First-principles data

NaZrS2 (R-3m), (11-20) slab, 5.4 Å film by r2SCAN+SOC => γ_surf 0.8 J m⁻²
HfCu2 (P6/mmm), (10-11) slab, 6.7 Å film by HSEsol (remark: doubtful: it includes the strain energy of another functional's geometry) => γ_surf 1.9 J m⁻²
Y3ScAg2 (P4/mmm), (110) slab, 5.0 Å film by HSE06 (remark: doubtful: it includes the strain energy of another functional's geometry) => γ_surf 0.9 J m⁻²
RhCu3Ga3 (P63/m), (0001) slab, 10.3 Å film by PET-MAD-S 1.6 (machine-learned potential) => γ_surf 1.2 J m⁻²
MgHN (Ama2), (110) surface, 5.3 Å film by mBEEF => γ_surf 1.0 J m⁻²
Zn3S2Se (P31m), (10-10) slab, 11.5 Å film by HSE06 => γ_surf 0.4 J m⁻²
NiFe (I41/amd), (001) surface, 12.4 Å film by PET-OMat-S (machine-learned potential) => γ_surf 2.3 J m⁻²
CsRbTe3 (Cmc21), (110) slab, 13.7 Å film by HSE06 => γ_surf 0.1 J m⁻²
Co2GaGe2 (P-3m1), (0001) slab, 18.9 Å film by r2SCAN+rVV10 (remark: doubtful: it includes the strain energy of another functional's geometry) => γ_surf 1.4 J m⁻²
Ni2AgCu5 (Pmm2), (110) slab, 8.3 Å film by HSE06 (remark: doubtful: it includes the strain energy of another functional's geometry) => γ_surf 1.3 J m⁻²
Ag4TeO5 (I4/m), (100) slab, 12.4 Å film by PBEsol => γ_surf 0.8 J m⁻²
MnNi3 (P63/mmc), (0001) slab, 8.1 Å film by MEAM (force field) => γ_surf 1.5 J m⁻²
SnGe2Se2Te (Cmc21), (110) surface, 11.4 Å film by PBEsol => γ_surf 0.2 J m⁻²
La3Ni4Ga2 (C2/m), (010) slab, 6.3 Å film by vdW-DF2 (remark: doubtful: it includes the strain energy of another functional's geometry) => γ_surf 0.9 J m⁻²
PdPtSb2 (P-3m1), (10-10) slab, 10.7 Å film by LDA (remark: doubtful: it includes the strain energy of another functional's geometry) => γ_surf 0.9 J m⁻²
Nb5V (C2/m), (100) slab, 9.7 Å film by PBEsol => γ_surf 2.5 J m⁻²